- cubic CaSiO3 perovskite, Co substitutional on Ca, 12.5% Co-doped: r²SCAN net spin moment of the cell 3 μB